DFT results

RaGd2PdO5 (space group P4/mbm) by r²SCAN → separation of the two highest valence bands in the VBM spin channel 0.00 eV
KCu2MnCl8 (space group P-1) by r2SCAN+U+rVV10 → separation of the two highest valence bands in the VBM spin channel 0.07 eV
GdBiO4 (space group P21/c) by r²SCAN → separation of the two highest valence bands in the VBM spin channel 0.00 eV
V3(PO4)2 (vanadium(II) phosphate) (space group P21/c) by r2SCAN+U → separation of the two highest valence bands in the VBM spin channel 0.00 eV
Ba(O2)3 (space group C2/c) by r²SCAN → separation of the two highest valence bands in the VBM spin channel 0.18 eV
MnSbS2Cl (space group Pnma) by r2SCAN+rVV10 → separation of the two highest valence bands in the VBM spin channel 0.00 eV
La3MoO7 (space group Cmcm) by r2SCAN+U → separation of the two highest valence bands in the VBM spin channel 0.02 eV
green phase BaDy2CuO5 by r²SCAN → separation of the two highest valence bands in the VBM spin channel 0.00 eV
C22H34N2Ni2O20 (space group P-1) by r2SCAN+rVV10 → separation of the two highest valence bands in the VBM spin channel 0.02 eV, energy distance to the opposite-spin VBM 0.02 eV
ZnNiPuO6 (space group C2/c) by r2SCAN+U → separation of the two highest valence bands in the VBM spin channel 0.00 eV
TaVO4 (space group P21/c) by r2SCAN+U → separation of the two highest valence bands in the VBM spin channel 0.00 eV
Cs6Cr2O7 (space group P21/c) by r2SCAN+U → separation of the two highest valence bands in the VBM spin channel 0.00 eV